Crystal; Theory; Remark; Result
tetragonal ZnSnP2(110)/tetragonal InGaP2(100) [zincblende (110)] junction; r2SCAN+rVV10 with dielectric-dependent hybrid r2SCAN band edges; not checked against measurements; "valence band step from InGaP2 to ZnSnP2 0.07 eV; conduction band step from InGaP2 to ZnSnP2 -0.05 eV"
tetragonal SnF4(001)/stannite Cu2CdGeTe4(001) junction; r2SCAN+rVV10 with HSE06 band edges; -; "valence band step from Cu2CdGeTe4 to SnF4 -5.98 eV; conduction band step from Cu2CdGeTe4 to SnF4 -0.96 eV"
orthorhombic PbO(100)/tetragonal PtS(112) junction; r2SCAN+rVV10 with HSE06 band edges; -; "valence band step from PtS to PbO -1.02 eV; conduction band step from PtS to PbO 0.31 eV"
γ-AgI(100)/chalcopyrite CuInTe2(001) junction, lattice match 3; HSE06; not checked against measurements; "valence band step from CuInTe2 to AgI -0.63 eV; conduction band step from CuInTe2 to AgI 0.80 eV"
chalcopyrite MgGeAs2(110)/hexagonal LaSeF(10-12) junction; r2SCAN+rVV10 with HSE06 band edges; -; "valence band step from LaSeF to MgGeAs2 1.42 eV; conduction band step from LaSeF to MgGeAs2 0.49 eV"
tetragonal CdSnP2(110)/tetragonal InGaP2(112) [zincblende (110)] junction, lattice match 3; r2SCAN+rVV10 with HSE06 band edges; not checked against measurements; "valence band step from InGaP2 to CdSnP2 0.05 eV; conduction band step from InGaP2 to CdSnP2 -0.54 eV"
tetragonal Ga2AsP(001) [zincblende (100)]/cubic CuBr(100) junction, lattice match 2; r2SCAN+rVV10 with HSE06 band edges; not checked against measurements; "valence band step from CuBr to Ga2AsP 0.96 eV; conduction band step from CuBr to Ga2AsP 0.54 eV"
cubic AlAs(110)/tetragonal AlInAs2(100) [zincblende (110)] junction, lattice match 2; r2SCAN+rVV10 with dielectric-dependent hybrid r2SCAN band edges; not checked against measurements; "valence band step from AlInAs2 to AlAs -0.54 eV; conduction band step from AlInAs2 to AlAs 0.11 eV"
orthorhombic BaB2Se6(001)/cubic GaN(110) junction; r2SCAN+rVV10 with HSE06 band edges; -; "valence band step from GaN to BaB2Se6 0.24 eV; conduction band step from GaN to BaB2Se6 -0.17 eV"
trigonal MgO2H2(0001)/TiO2(101) (P4_2/mnm) junction; r2SCAN+rVV10 with HSE06 band edges; -; "valence band step from TiO2 to MgO2H2 1.75 eV; conduction band step from TiO2 to MgO2H2 4.92 eV"
rhombohedral GeTe(11-20)/chalcopyrite CuBS2(101) junction; r2SCAN+rVV10 with HSE06 band edges; -; "valence band step from CuBS2 to GeTe 0.86 eV; conduction band step from CuBS2 to GeTe -1.17 eV"
tetragonal AgGaS2(110)/tetragonal AgAlS2(110) junction, lattice match 2; r2SCAN+rVV10 with dielectric-dependent hybrid r2SCAN band edges; not checked against measurements; "valence band step from AgAlS2 to AgGaS2 0.44 eV; conduction band step from AgAlS2 to AgGaS2 -0.71 eV"
orthorhombic MgB7(010)/cubic GeTe(110) junction; r2SCAN+rVV10 with HSE06 band edges; -; "valence band step from GeTe to MgB7 -1.18 eV; conduction band step from GeTe to MgB7 0.69 eV"
tetragonal Ag2BaGeS4(100)/orthorhombic YF3(101) junction; r2SCAN+rVV10 with HSE06 band edges; -; "valence band step from YF3 to Ag2BaGeS4 5.73 eV; conduction band step from YF3 to Ag2BaGeS4 -2.96 eV"
P-4m2 AlInP2(112) [zincblende (110)] on Pnma PbBr2(100); r2SCAN+rVV10 with HSE06 band edges; -; valence band step from PbBr2 to AlInP2 1.49 eV
cubic MgAl2O4(110)/cubic Ge(110) junction; r2SCAN+rVV10 with HSE06 band edges; -; "valence band step from Ge to MgAl2O4 -4.61 eV; conduction band step from Ge to MgAl2O4 1.99 eV"
F-43m CdTe(110) on Amm2 KNbO3(010); r2SCAN+rVV10 with HSE06 band edges; -; "valence band step from KNbO3 to CdTe 2.50 eV; conduction band step from KNbO3 to CdTe 0.50 eV"
P63/mmc LiNbO2(0001) on P42/mnm TiO2(110); r2SCAN+rVV10 with HSE06 band edges; -; "valence band step from TiO2 to LiNbO2 3.05 eV; conduction band step from TiO2 to LiNbO2 2.03 eV"
cubic AlP(110)/cubic ScN(100) junction; r2SCAN+rVV10 with HSE06 band edges; -; "valence band step from ScN to AlP 0.03 eV; conduction band step from ScN to AlP 1.37 eV"
cubic CdTe(100)/chalcopyrite ZnSnSb2(100) junction, lattice match 3; HSE06; not checked against measurements; "valence band step from ZnSnSb2 to CdTe -1.16 eV; conduction band step from ZnSnSb2 to CdTe -0.22 eV"
F-43m AlAs(111)B on F-43m AlP(111)A, fit 4; r2SCAN+rVV10; not checked against measurements; "valence band step from AlP to AlAs 0.65 eV; conduction band step from AlP to AlAs 0.44 eV"
cubic SrS(100)/rhombohedral LiRhO2(10-14) junction; r2SCAN+rVV10 with HSE06 band edges; -; "valence band step from LiRhO2 to SrS -0.28 eV; conduction band step from LiRhO2 to SrS -0.24 eV"
cubic ZnSe(100)/cubic CuBr(100) junction, lattice match 2; HSE06; not checked against measurements; "valence band step from CuBr to ZnSe -0.90 eV; conduction band step from CuBr to ZnSe -0.73 eV"
cubic AlAs(110)/ferroelectric orthorhombic HfO2(110) junction; r2SCAN+rVV10 with HSE06 band edges; -; "valence band step from HfO2 to AlAs 3.28 eV; conduction band step from HfO2 to AlAs -0.78 eV"
hexagonal BaNiO3(10-10)/TiO2(101) (P4_2/mnm) junction; r2SCAN+rVV10 with HSE06 band edges; -; "valence band step from TiO2 to BaNiO3 0.10 eV; conduction band step from TiO2 to BaNiO3 -0.08 eV"
rhombohedral AgInO2(01-12)/tetragonal GeO2(100) junction; r2SCAN+rVV10 with HSE06 band edges; -; "valence band step from GeO2 to AgInO2 1.66 eV; conduction band step from GeO2 to AgInO2 -0.47 eV"
tetragonal RbAgO(110)/trigonal Sm2O2Se(01-11) junction; r2SCAN+rVV10 with HSE06 band edges; 4f levels left out; "valence band step from Sm2O2Se to RbAgO -1.03 eV; conduction band step from Sm2O2Se to RbAgO -1.12 eV"
cubic GaN(110)/monoclinic As2Se3(010) junction; r2SCAN+rVV10 with HSE06 band edges; -; "valence band step from As2Se3 to GaN -1.26 eV; conduction band step from As2Se3 to GaN -0.22 eV"
tetragonal HfO2(001)/orthorhombic PdSe2(001) junction; r2SCAN+rVV10 with HSE06 band edges; -; valence band step from PdSe2 to HfO2 -3.47 eV
I-42d MgSiAs2(001) on F-43m AlAs(100), fit 2; r2SCAN+rVV10 with dielectric-dependent hybrid r2SCAN band edges; not checked against measurements; "valence band step from AlAs to MgSiAs2 0.27 eV; conduction band step from AlAs to MgSiAs2 0.01 eV"
cubic GaAs(110)/tetragonal CuInSe2(110) junction; r2SCAN+rVV10 with dielectric-dependent hybrid r2SCAN band edges; -; valence band step from CuInSe2 to GaAs 0.16 eV
cubic PbS(100)/tetragonal AlGaAs2(100) [zincblende (110)] junction; r2SCAN+rVV10 with HSE06 band edges; -; valence band step from AlGaAs2 to PbS -0.35 eV